Calculated properties

compound	space group	case	theory	Pb²⁺ ¹S₀ → ³P₁ (A band) absorption energy [eV]	Pb²⁺ emission energy [eV]
calcium aluminum oxide Ca2Al2O5	Ima2, #46	ion: Pb2+	r2SCAN with spin-orbit coupling, ΔSCF scaled to measurement	4.58	3.25